Simulation summary

When an Al atom (in C2H6Al; bonded to 2 C, and to 2 O of the surface) of the adsorbed product of the step O-H* + AlMe3 → O-AlMe2* + CH4 on α-quartz SiO2(10-10) with 7.6 vicinal silanols per nm² (coverage 0.76 per nm²) is calculated with r2SCAN ΔSCF on r2SCAN+rVV10 geometries (remark: not checked against measurements; the product may have lower forms), the core-level shift (CLS) of Al 2p3/2 relative to aluminum coordinated to 3 C in the free AlMe3 molecule is -0.45 eV, the initial-state effect on the Al 2p3/2 CLBE shift, referenced to Al bonded to 3 C in AlMe3 vapor is 0.31 eV and the final-state effect on the Al 2p3/2 core-level binding-energy shift relative to Al bonded to 3 C in gas-phase Al(CH3)3 is -0.76 eV.

We ran ωB97M-V/C-PCM//B3LYP-D4 on hydrolysis of the Si–N bond in the silicon nitride cluster model SiF3-N(SiH3)2 by water in aqueous solution (associative mechanism in pure water, 2 extra explicit H2O, alternative to the lowest-energy path found) (remark: this method missed its lab check; ωB97M-V's Si-N barriers are far below those from measured etch rates) and found that its Gibbs free energy barrier at 25 °C (largest rise from the reactants or any preceding minimum) is 46.3 kJ mol⁻¹.

When the reaction SiH3CH3* → SiH2CH3* + H* on Si-terminated tetragonal MoSi2(112) precovered with 12.1 O per nm² (1.24 nm² cell) is calculated with rev-vdW-DF2 (remark: this method missed its lab check on clean surfaces' barriers; the surface itself rearranges; the layer has a lower arrangement that the search missed; may include a further rebuilding of the surface), the Ea from the adsorbed reactant is 1.41 eV and the transition-state energy relative to the separately adsorbed products is 1.41 eV.

We ran TASK on oxygen vacancy near the GeO2/Ge(111) interface (a-GeO2 side, 3.0 Å from interface 1, site with 2 Ge nearest neighbors) (remark: one site in one model; one charge is only metastable; not converged with the cell's size; the same calculation in HSE06 missed its lab check) and found that its defect level (+2/+1) above EV of germanium is -0.43 eV and its defect level (+2/0) above EV of germanium is -1.34 eV.

When 2H-stacked MoS2 (P63/mmc) in which chlorine substitutes for 2.08% of the sulfur atoms (impurity density 7.7×10²⁰ cm⁻³) (bulk, supercell with neutral dopants, fixed undoped r2SCAN+rVV10 lattice, Wyckoff site symmetry m, spin-orbit coupling omitted) is calculated with r2SCAN on r2SCAN+rVV10 geometries (remark: not checked against measurements; another form is close in energy, and other methods may prefer it), the energy of the K conduction-band valley above the conduction-band minimum (undoped host) is 0.064 eV and the doped-minus-undoped energy of the conduction valley at K relative to the conduction band edge is 0.067 eV.

We ran rev-vdW-DF2 on a substitutional Al atom in the top layer of W(100) (remark: this method missed its lab check on pure metals) and found that its substitutional energy of Al at the W site (μ_Al and μ_W from the pure solids) is -1.51 eV and its segregation energy relative to the equivalent site 4.6 Å below the surface (negative if this site is favored) is -2.00 eV.

When the reaction CoCp(CO)2* → Co(CO)2* + (Cp)* on Co(0001) is calculated with r2SCAN+rVV10//rev-vdW-DF2 (remark: this method puts whole depositions too far uphill; its magnetic state may differ from rev-vdW-DF2's), the surface reaction energy ΔE, each adsorbate in its own cell is 0.06 eV.

When an O atom (bonded to 2 In and 2 Zn; 3.93 Å from the defect) at an O vacancy with one H 2.6 Å away (charge -1; as H on metal; the missing O was bonded to 2 In and 2 Zn; the metals nearest to the vacant site are In at 1.6 Å, In at 1.9 Å, Zn at 2.6 Å, Zn at 2.7 Å and Zn at 2.9 Å) in amorphous In-Ga-Zn oxide (In:Ga:Zn = 5:1:6) is calculated with r2SCAN meta-GGA (remark: such values missed their lab check; a learned potential made the glass; it may ionize in a larger cell; metals trap two of the electrons, and in HSE06 such forms are almost never as stable as charge +1), the C_Q(¹⁷O) is -2.95 MHz and the quadrupole asymmetry parameter η is 0.70.

We ran HSE06 hybrid DFT on Be on Si's site next to Mg on Si's site in 4H-SiC (P63mc) (4H polytype, charge -1, spin 1/2, on the hexagonal site of Si and the hexagonal site of Si, about C1 symmetry, nucleus: C with 3 Si at 1.86 to 1.91 Å, 5.5 Å from the atom with the most spin) (remark: may be spin-contaminated) and found that its A_iso(¹³C) is -41.1 MHz, its anisotropic ¹³C HFC A_aniso (A∥ = A_iso + 2A_aniso) is -23.3 MHz, its local spin population from Voronoi analysis is -0.252 electrons, its net s-electron spin within the atom's projector augmented-wave sphere is -0.010 electrons and its integrated p spin density inside the atomic PAW sphere is -0.134 electrons.

We ran harmonic transition-state theory on RPBE//rev-vdW-DF2 on the reaction CuI* + Al* → AlI* + Cu* on Al/Cu-terminated η2-CuAl(001) (axes b < c < a) and found that its log10 k_fwd (s⁻¹ per site, unit coverages) at 200 °C is 5.1, its log10 k_fwd (s⁻¹ per site, unit coverages) at 300 °C is 6.4, its log10 k_fwd (s⁻¹ per site, unit coverages) at 400 °C is 7.3 and its log10 of the reverse rate constant in s⁻¹ at 300 °C, per site at unit coverages is 10.3.

When the AlH3Cl* + NiCl* → AlH2Cl* + NiHCl* step on the (10-11) surface of Ni2Al3 with Al termination is calculated with optB88-vdW//rev-vdW-DF2 (remark: the same calculation in rev-vdW-DF2 missed its lab check), the energy barrier measured from the isolated adsorbed reactants is 0.60 eV.

When an O atom (bonded to 4 In; 3.42 Å from the defect) at an O vacancy with one H 3.7 Å away (charge -1; as H on metal; the missing O was bonded to 3 In; the metals nearest to the vacant site are In at 1.9 Å, In at 2.0 Å, In at 2.4 Å, In at 2.7 Å and Zn at 4.0 Å) in In-Zn-O in the amorphous phase (In:Zn at. ratio 5:1) is calculated with LAK on r2SCAN geometries (remark: such values missed their lab check; a learned potential made the glass; the structure isn't a minimum in HSE06; it may ionize in a larger cell; metals trap two of the electrons, and in HSE06 such forms are almost never as stable as charge +1), the C_Q(¹⁷O) is 1.14 MHz.

We ran HSE06 hybrid DFT on Be substituting for Al in α-Al2O3 (charge 0, spin 1/2, about C1 symmetry, nucleus: O with 3 Al at 1.87 to 2.00 Å, with the most spin) and found that its integrated p spin density inside the atomic PAW sphere is 0.633 electrons.

We ran HSEsol on Nb on Zr's site next to Y on Zr's site in monoclinic ZrO2 (P21/c) (in its lowest form at each charge) (remark: not checked against measurements) and found that its relaxation volume in charge state 0 is 1.9 Å3, its strain derivative of the formation energy in charge state 0 under tensile biaxial strain in the (001) plane is -28 meV/% and its ∂E_form/∂ε for [100] uniaxial loading with free lateral relaxation, tensile strain positive, charge 0 is -9 meV/%.

When the reaction Cl* + H* → HCl(g) (recombinative desorption) at two top atoms that face each other across a trough (In-Cl and P-H) on otherwise clean InP(110) surface (1.47 nm² supercell) is calculated with r2SCAN+rVV10, the ZPE(separated products) − ZPE(initial state) is -0.06 eV.

When the gas-phase dissociation CoCp(SMe2) → CoCp + Me2S is calculated with r2SCAN-D4//ωB97X-D3(BJ) (remark: not checked against measurements), the bond dissociation energy D_0 is 1.72 eV.

When MoBr4 adsorbed on Si-terminated Mo3Si(110) precovered with 7.4 Br per nm² (1.35 nm² cell) is calculated with rev-vdW-DF2, the internal Mo-Br bond length of the adsorbate is 2.38 Å.

We ran r2SCAN meta-GGA on an In atom (neighbours O at 2.08, 2.20, 2.23 and 2.31 Å; nearest metal Ga at 2.91 Å; 1.47 Å from the defect) with the most spin in its sphere at an O vacancy with one H 3.8 Å away (charge 0; as H on metal; the missing O was bonded to 1 In and 2 Ga; the metals nearest to the vacant site are In at 1.5 Å, Ga at 1.8 Å, Zn at 2.3 Å, Ga at 2.8 Å and Zn at 3.7 Å) in In-Ga-Zn oxide (amorphous, 1:2:1 metal atomic ratio) (remark: a learned potential made the glass; this form is never the stable one in HSE06) and found that its s-channel spin population in the atom's projector augmented-wave sphere is 0.098 electrons, its p component of the local spin magnetization in the PAW sphere is 0.074 electrons and its d spin density integrated over the atom's PAW sphere is 0.007 electrons.

We ran PBE0-D3(BJ)/SMD//B3LYP-D4 on the wet chemical oxidation of the Al-P bond in AlP (cluster model Al(OH)2(H2O)-PH2) by aqueous H2O2 (3 extra explicit H2O, [etchant] = 1 M, multistep oxidation pathway) (remark: this method missed its lab check; includes the metal's uptake of water; the metal may hold too few waters) and found that its Gibbs energy ΔG at 25 °C of the third intermediate referenced to the separated reactants (uncleaved bond, new ligand other than water at the metal centre) is -41.0 kJ mol⁻¹, its Gibbs energy of the fourth transition state relative to the separated reactants (P-O forms, Al-P breaks, O-O breaks and H transfer, 25 °C) is 14.2 kJ/mol and its ΔGPC relative to isolated reactants (T = 25 °C) is -419.4 kJ mol⁻¹.

We ran harmonic transition-state theory on optB88-vdW//rev-vdW-DF2 on the reaction Ir(cyclo[CCHCHCHCH])(CO)2* → Ir(CO)2* + cyclo[CCHCHCHCH]* on Al/Ir-terminated IrAl(110) (remark: the same calculation in rev-vdW-DF2 missed its lab check on barriers; an adsorbate's ring lies on the surface, and has nearly left its metal) and found that its log10(kf/s⁻¹) at 200 °C is 3.7, its log10(kf/s⁻¹) at 300 °C is 5.4 and its log10(kf/s⁻¹) at 400 °C is 6.6.

When an isolated Ti adatom at a close-packed step edge of V(110) is calculated with DFT (PBEsol), the E(step foot) − E(terrace) is -0.857 eV.

We ran RPBE//r2SCAN+rVV10 on the etch step *TiCl2 + *O + HF(g) + H2O(g) → *TiCl2-F + *O-H + H2O(g), where F is shared with Ti (HF splitting its H-F bond over TiCl2 and O, with H2O as the proton's relay) on (110)-oriented rutile TiO2 whose chlorinated surface holds 2.6 terminal and 2.6 bridging Cl ligands per square nanometre (site containing one Ti center with initial ligands O (1.83, 1.84, 1.96, 2.01 Å) and Cl (2.47, 2.50 Å), 1.15 nm² slab cell) (remark: not checked against measurements; includes the strain of a crowded layer; other bonds change too; sensitive to the slab's thickness; the product isn't quite the equation's) and found that its net reaction energy including product desorption, relative to the separated reactants is 0.23 eV, its reaction energy with products still adsorbed, relative to the separated reactants is -0.13 eV and its energy change on desorption of the gaseous product is 0.36 eV.

We ran DD-PBE0 on HSE06 geometries on La substituting for Hf in polar orthorhombic HfO2 (Pca21) (charge +2, spin 3/2, about C1 symmetry, nucleus: O with 1 O at 2.08 Å, 2 Hf at 2.09 to 2.11 Å and 1 La at 2.31 Å, 5.19 Å from the atom with the most spin) (remark: a lower, rearranged state exists; the ground state is unsure; the defect's images may have set the spin's place; the electron may be partly the host's own) and found that its isotropic hyperfine parameter a for ¹⁷O is -18.2 MHz, its anisotropic ¹⁷O hyperfine coupling constant b (A∥ = a + 2b) is -28.4 MHz, its quadrupolar coupling constant χ of oxygen-17 is -8.76 MHz and its local spin population from Voronoi analysis is 0.518 electrons.

We ran r2SCAN+rVV10 on one Cs atom on free-standing monolayer 1T-PtSe2 with two Se vacancies, one in each face and as close as they can be (where it lands) and found that its Bader charge of Cs is 0.86 e, its Hirshfeld magnetic moment of Cs is 0.01 μ_B, its total magnetic moment is 1 μ_B and its closest Cs–Pt distance is 3.73 Å.

We ran B2GP-PLYP-D3(BJ)//ωB97X-D3(BJ) on the gas-phase dissociative ionization e⁻ + Ge(NH2)(dmamp) → Ge(NH2) + dmamp⁺ (rearranged) + 2 e⁻ (dmamp: 1-dimethylamino-2-methyl-2-propoxo) (remark: not checked against measurements) and found that its thermochemical threshold at 0 K is 8.86 eV.

When interstitial Mn in B4C (Cm) (at the chemical-potential limit giving the lowest formation energy, Δμ(Mn) = -0.91 eV (elemental reference)) is calculated with r2SCAN with HSE06 band edges (remark: a lower state may be missing; not checked against measurements), the formation energy with the Fermi level at midgap is 4.97 eV.

We ran r2SCAN meta-GGA on an O atom (bonded to 1 Ga and 3 Zn; 3.04 Å from the defect) at interstitial H (charge -1; as H on metal; nearest metals Zn at 1.7 Å, Zn at 1.9 Å, Zn at 2.0 Å, Zn at 3.1 Å and Zn at 3.4 Å) in In-Ga-Zn oxide (amorphous, 1:3:6 metal atomic ratio) (remark: such values missed their lab check; a learned potential made the glass; usually not the lowest form at this charge; includes a lasting rearrangement of the glass; the sign means little, as η is near 1) and found that its C_Q(¹⁷O) is -2.02 MHz and its quadrupole asymmetry parameter η is 0.98.

When a complex of Hf substituting for Al and Hf substituting for Al in wurtzite AlN (charge +1, spin 1/2, about Cs symmetry, nucleus: Al with 4 N at 1.86 to 1.90 Å, 3.15 Å from the atom with the most spin, mean of 2 alike) is calculated with r2SCAN on HSE06 geometries, the ²⁷Al quadrupolar coupling constant is -3.56 MHz and the local spin population from Voronoi analysis is 0.005 electrons.

When the AbC AcB structure of the antiparallel (AP) bilayer with MgBr2 above HfSe2 (site letters run upward, cations lowercase and anions uppercase, layers constrained to equal in-plane lattice constants) is calculated with r2SCAN+rVV10 (remark: not checked against measurements), the perpendicular distance between facing atomic planes of neighbouring layers is 3.254 Å, the dipole potential step (upper vacuum relative to lower vacuum) is 110.2 mV, the interlayer shear mode (SM) frequency for rigid layers is 13.9 cm-1, the rigid-layer breathing mode frequency is 28.8 cm-1 and the electron transfer from the bottom layer to the top layer is -2.53 ×10¹² cm⁻².

We ran ωB97X-D3(BJ) on gas-phase Rh(Me-amd)(CO)2 + O -> Rh(CH3NC(CH2)NCH3)(CO)2 + OH (Me-amd: N,N'-dimethylacetamidinate) and found that its C–H bond distance (reacting bond, first reactant) is 1.10 Å, its C-H Mayer BO (reacting bond, reactant 1) is 0.94, its Hirshfeld partial charge on the Rh atom of the first reactant is 0.22 e and its net atomic charge on the first reactant's reaction-site C from Hirshfeld population analysis is -0.10 e.

When P substituting for Si in Si2N2O (Cmc21) (net spin moment: 1 μB for charge 0, 0 μB for charge -1) is calculated with HSE06 hybrid DFT (remark: one charge is never the lowest (negative U); it has rearranged away from the named sites; one vibration describes it poorly; such values missed their lab check), the SHR in charge state 0, from the geometry of charge state -1 is 42, the effective mode energy in charge state 0, one-dimensional 0/-1 configuration coordinate is 57 meV, the SHR in charge state -1, from the geometry of charge state 0 is 54, the effective mode energy in charge state -1, one-dimensional 0/-1 configuration coordinate is 41 meV and the spectral width of the emission at T = 0 K (h⁺ capture, initial q = -1) is 0.48 eV.

We ran r2SCAN meta-GGA on Rh substituting for Hf in ordered Hf0.5Zr0.5O2 (Pc) (net spin moment: 0 μB for charge -1, 1 μB for charge -2) (remark: from an extrapolated curve; such barriers missed their lab check, and real ones can be far lower) and found that its classical barrier for electron capture at charge state -1 (configuration-coordinate diagram) is 0.02 eV.